DFT results

r²SCAN on r²SCAN+rVV10 geometries run on clean (0001) surface of cobalt, C atom (bonded to O, and to 3 Co of the surface) of intact adsorbed CO, coverage = 1.19/nm2 finished: Bader atomic charge q(C) in the electronic ground state = 0.59 e, q_Bader(C) with the core hole (hole charge included) = -0.07 e, local spin magnetic moment on C in the ground state = -0.05 Bohr magnetons, C local spin moment in the core-ionized state = -0.14 Bohr magnetons, Bader electron gain ΔN of the adsorbate in response to core ionization (overestimates the transferred charge) = 1.10
r²SCAN on r²SCAN+rVV10 geometries run on bare Rh(111), C atom (bonded to H, 2 C and Co; one of 3 alike) of intact adsorbed CoCp2, coverage 1.01 per nm² (remark: partly dissociated, with a bond stretched by over 18%; includes a rearrangement of the slab) finished: Bader atomic charge q(C) in the electronic ground state = -0.12 e, q_Bader(C) with the core hole (hole charge included) = -1.27 e, Bader electron gain ΔN of the adsorbate in response to core ionization (overestimates the transferred charge) = 0.92, difference between the highest and lowest initial-state C 1s shifts of like atoms = 0.20 eV
r²SCAN on r²SCAN+rVV10 geometries run on hydroxylated (-111) face of monoclinic-phase HfO2 bearing 2.3 terminal and 2.3 bridging OH groups per square nanometer, C atom (in C10H14IrO4; bonded to O and 2 C; one of 4 alike) of the adsorbed product of the step O-H* + Ir(acac)3 → O-Ir(acac)2* + Hacac, coverage = 0.76/nm2 (remark: the product may have lower forms) finished: Bader atomic charge q(C) in the electronic ground state = 0.70 e, difference between the highest and lowest initial-state C 1s shifts of like atoms = 0.39 eV
r²SCAN on r²SCAN+rVV10 geometries run on (111) surface of TiN with a full NH overlayer where the next nitrogen layer would lie, C atom (bonded to 3 H and O; one of 4 alike) of intact adsorbed Hf(OMe)4, coverage = 1.08/nm2 (remark: an idealized termination) finished: Bader atomic charge q(C) in the electronic ground state = 0.57 e, difference between the highest and lowest initial-state C 1s shifts of like atoms = 0.31 eV
r²SCAN on r²SCAN+rVV10 geometries run on amorphous SiO2 bearing 4.1 fluorine atoms per square nanometer, C atom (bonded to 3 H and N; one of 6 alike) of intact adsorbed HfCp(NMe2)3, coverage = 0.69/nm2 (remark: one small patch, and a learned potential made the glass; the surface is metastable, as it has a lower form) finished: Bader atomic charge q(C) in the electronic ground state = 0.45 e, q_Bader(C) with the core hole (hole charge included) = -0.74 e, Bader electron gain ΔN of the adsorbate in response to core ionization (overestimates the transferred charge) = 0.06, difference between the highest and lowest initial-state C 1s shifts of like atoms = 0.69 eV
r²SCAN on r²SCAN+rVV10 geometries run on (111) surface of iridium with 25% of its fcc hollows occupied by oxygen in a 2×2 superstructure, C atom (bonded to 3 H and C; C-C 1.53 Å) of intact adsorbed tBuNH2, coverage = 0.98/nm2 finished: Bader atomic charge q(C) in the electronic ground state = -0.01 e
r²SCAN on r²SCAN+rVV10 geometries run on clean cubic TaN(100) in a distorted geometry, C atom (bonded to F and 2 C, and to Ta of the surface) of intact adsorbed hexafluorobutadiene, coverage = 0.65/nm2 (remark: the thin slab distorts; the surface is metastable, as it has a lower form; at best metastable, as a reacted form is lower) finished: Bader atomic charge q(C) in the electronic ground state = 0.42 e, q_Bader(C) with the core hole (hole charge included) = -0.51 e, Bader electron gain ΔN of the adsorbate in response to core ionization (overestimates the transferred charge) = 0.85
r²SCAN on r²SCAN+rVV10 geometries run on pristine anatase TiO2(101), C atom (bonded to 2 F and C; one of 2 alike) of intact adsorbed hexafluorobutadiene, coverage = 0.86/nm2 (remark: at best metastable, as a reacted form is lower; less sure, as electrons probably drifted into a level that the hole pulls down) finished: q_Bader(C) with the core hole (hole charge included) = 0.34 e, Bader electron gain ΔN of the adsorbate in response to core ionization (overestimates the transferred charge) = 0.11
r²SCAN on r²SCAN+rVV10 geometries run on clean InP(110), C atom (bonded to 3 H and C; one of 2 alike) of intact adsorbed iPrOH, coverage = 0.68/nm2 finished: Bader atomic charge q(C) in the electronic ground state = -0.03 e, q_Bader(C) with the core hole (hole charge included) = -1.14 e, Bader electron gain ΔN of the adsorbate in response to core ionization (overestimates the transferred charge) = 0.12, difference between the highest and lowest initial-state C 1s shifts of like atoms = 0.05 eV
r²SCAN on r²SCAN+rVV10 geometries run on amorphous Al2O3 with 7.2 F per nm², C atom (bonded to H, 2 C and Pt; one of 3 alike) of intact adsorbed Pt(MeCp)Me3, coverage 0.90 per nm² (remark: one small patch, and a learned potential made the glass; the surface is metastable, as it has a lower form) finished: Bader atomic charge q(C) in the electronic ground state = -0.20 e, q_Bader(C) with the core hole (hole charge included) = -1.24 e, Bader electron gain ΔN of the adsorbate in response to core ionization (overestimates the transferred charge) = 0.07, difference between the highest and lowest initial-state C 1s shifts of like atoms = 0.21 eV
r²SCAN on r²SCAN+rVV10 geometries run on hydroxylated w-ZnO(0001) with a bridging OH coverage of 5.6 nm⁻², C atom (in C7H19N2Sn; bonded to H, 2 C and Sn) of the adsorbed product of the step O-H* + Sn(iPr)(NMe2)3 → O-Sn(iPr)(NMe2)2* + HNMe2, coverage = 0.92/nm2 (remark: the slab has an unscreened polarization field; the product may have lower forms) finished: Bader atomic charge q(C) in the electronic ground state = -0.27 e, q_Bader(C) with the core hole (hole charge included) = -1.12 e, Bader electron gain ΔN of the adsorbate in response to core ionization (overestimates the transferred charge) = 0.24
r²SCAN on r²SCAN+rVV10 geometries run on clean AlN(10-10), C atom (bonded to H, 2 C and Ru; one of 5 alike) of adsorbed RuCp2 (with a ligand detached from its metal), coverage = 1.08/nm2 (remark: partly dissociated, with a bond stretched by over 18%) finished: Bader atomic charge q(C) in the electronic ground state = -0.05 e, q_Bader(C) with the core hole (hole charge included) = -1.18 e, Bader electron gain ΔN of the adsorbate in response to core ionization (overestimates the transferred charge) = 0.33, difference between the highest and lowest initial-state C 1s shifts of like atoms = 0.23 eV